Co<sub>2</sub>PdTe<sub>6</sub> (P-31m) / r2SCAN+rVV10 / orbital-resolved DOS at E<sub>F</sub> for Co 3d (eV⁻¹ per Co atom): 0.47 / orbital-resolved DOS at E<sub>F</sub> for Pd 4d (eV⁻¹ per Pd atom): 0.13 / orbital-resolved DOS at E<sub>F</sub> for Te 5s (eV⁻¹ per Te atom): 0.014 / orbital-resolved DOS at E<sub>F</sub> for Te 5p (eV⁻¹ per Te atom): 0.45
Sc<sub>2</sub>AuGa<sub>2</sub> (P4/mbm) / r²SCAN / orbital-resolved DOS at E<sub>F</sub> for Sc 3d (eV⁻¹ per Sc atom): 0.85 / orbital-resolved DOS at E<sub>F</sub> for Au 5d (eV⁻¹ per Au atom): 0.10 / orbital-resolved DOS at E<sub>F</sub> for Ga 4s (eV⁻¹ per Ga atom): 0.025 / orbital-resolved DOS at E<sub>F</sub> for Ga 4p (eV⁻¹ per Ga atom): 0.21
YRh<sub>2</sub>Al<sub>10</sub> (Cmcm) / r²SCAN / orbital-resolved DOS at E<sub>F</sub> for Y 4d (eV⁻¹ per Y atom): 0.68 / orbital-resolved DOS at E<sub>F</sub> for Rh 4d (eV⁻¹ per Rh atom): 0.24 / orbital-resolved DOS at E<sub>F</sub> for Al 3p (eV⁻¹ per Al atom): 0.18
ScHf2Zr3N6 (C2/m) / r²SCAN / orbital-resolved DOS at E<sub>F</sub> for Sc 3d (eV⁻¹ per Sc atom): 0.26 / orbital-resolved DOS at E<sub>F</sub> for Hf 5d (eV⁻¹ per Hf atom): 0.30 / orbital-resolved DOS at E<sub>F</sub> for Zr 4d (eV⁻¹ per Zr atom): 0.58 / orbital-resolved DOS at E<sub>F</sub> for N 2p (eV⁻¹ per N atom): 0.091
Ho<sub>2</sub>AlSi<sub>2</sub> (Immm) / r²SCAN / orbital-resolved DOS at E<sub>F</sub> for Ho 5d (eV⁻¹ per Ho atom): 0.69 / orbital-resolved DOS at E<sub>F</sub> for Al 3p (eV⁻¹ per Al atom): 0.15 / orbital-resolved DOS at E<sub>F</sub> for Si 3p (eV⁻¹ per Si atom): 0.19
SrIn<sub>4</sub>Ga<sub>3</sub> (P4/mmm) / r²SCAN / orbital-resolved DOS at E<sub>F</sub> for Sr 4d (eV⁻¹ per Sr atom): 0.19 / orbital-resolved DOS at E<sub>F</sub> for In 5s (eV⁻¹ per In atom): 0.087 / orbital-resolved DOS at E<sub>F</sub> for In 5p (eV⁻¹ per In atom): 0.21 / orbital-resolved DOS at E<sub>F</sub> for Ga 4s (eV⁻¹ per Ga atom): 0.053 / orbital-resolved DOS at E<sub>F</sub> for Ga 4p (eV⁻¹ per Ga atom): 0.23
NpFe<sub>4</sub>Al<sub>8</sub> (I4/mmm) / r²SCAN / orbital-resolved DOS at E<sub>F</sub> for Np 6d (eV⁻¹ per Np atom): 0.28 / orbital-resolved DOS at E<sub>F</sub> for Np 5f (eV⁻¹ per Np atom): 0.90 / orbital-resolved DOS at E<sub>F</sub> for Fe 3d (eV⁻¹ per Fe atom): 0.70 / orbital-resolved DOS at E<sub>F</sub> for Al 3p (eV⁻¹ per Al atom): 0.18
La<sub>2</sub>Ag<sub>4</sub>Zn<sub>3</sub>Al (P-4m2) / r²SCAN / orbital-resolved DOS at E<sub>F</sub> for La 5d (eV⁻¹ per La atom): 1.55 / orbital-resolved DOS at E<sub>F</sub> for La 4f (eV⁻¹ per La atom): 0.13 / orbital-resolved DOS at E<sub>F</sub> for Ag 4d (eV⁻¹ per Ag atom): 0.054 / orbital-resolved DOS at E<sub>F</sub> for Zn 3d (eV⁻¹ per Zn atom): 0.011 / orbital-resolved DOS at E<sub>F</sub> for Al 3p (eV⁻¹ per Al atom): 0.82